DFT results

formula & space group & method & result \\
\hline
Rb$_3$Ru$_2$Br$_9$ & P6$_3$/mmc, #194 & r2SCAN+rVV10 & mean Bader charge on rubidium atoms 0.86 e; mean Bader charge on ruthenium atoms 0.86 e; mean Bader charge on bromine atoms -0.48 e \\
Ti$_2$Co & Cmcm, #63 & r2SCAN meta-GGA & V$_{zz}$(Co) 1.61 ×10²¹ V/m²; electric field gradient asymmetry η at the cobalt nucleus 0.33; size of the Co NMR quadrupolar coupling C$_Q$ 16.4 MHz; highest nuclear quadrupole resonance frequency of cobalt 3.47 MHz \\
Rb2FeF4 & I4/mmm & r2SCAN+U & compression modulus 43 GPa \\
La$_2$In$_3$ & Fdd2, #43 & r2SCAN meta-GGA & density of electronic states at ε$_F$ 0.85 per eV per atom \\
BaMnO$_3$ & P6$_3$cm, #185 & r2SCAN+U & NN Mn–O separation 1.90 angstrom; NN Ba–O separation 2.82 angstrom \\
La$_5$SnSb$_4$ & I4/m, #87 & r2SCAN+rVV10 & enthalpy of formation -1.34 eV atom⁻¹ \\
Y3SnN & Pm-3m & r2SCAN meta-GGA & average atomic basin volume of yttrium from Bader analysis 17.0 Å³; average atomic basin volume of tin from Bader analysis 43.4 Å³; average atomic basin volume of nitrogen from Bader analysis 15.7 Å³ \\
Sr$_2$AuGa$_7$ & P$\bar{4}$m2, #115 & r2SCAN meta-GGA & 450 nm reflectance 58 %; 550 nm reflectance 59 %; 633 nm reflectance 59 %; 650 nm reflectance 59 % \\